crystal	space group	method	theoretical E_gap [eV]
Ga2Al4Pd3Ru3	C2/m, No. 12	r2SCAN	0.00